DFT results

At the r²SCAN level, BrFeO3Sr2 (P4/nmm, #129) (bands: r2scan) shows a W (frontier d-orbital bandwidth) of 4.89 eV, a magnitude of the largest tight-binding hopping matrix element of the frontier d bands of 0.498 eV and an energy spread of the frontier d-orbital levels of 2.27 eV.

According to PBEsol, beta-As2Cu2O7 has a W (frontier d-orbital bandwidth) of 2.37 eV, a magnitude of the largest tight-binding hopping matrix element of the frontier d bands of 0.300 eV and an energy spread of the frontier d-orbital levels of 1.22 eV.

At the PBEsol level, Cu2OF2 (Fddd) shows a W (frontier d-orbital bandwidth) of 1.54 eV, a magnitude of the largest tight-binding hopping matrix element of the frontier d bands of 0.167 eV and an energy spread of the frontier d-orbital levels of 0.00 eV.

According to PBEsol, CrF3 (Fd-3m) has a W (frontier d-orbital bandwidth) of 1.05 eV, a magnitude of the largest tight-binding hopping matrix element of the frontier d bands of 0.171 eV and an energy spread of the frontier d-orbital levels of 0.07 eV.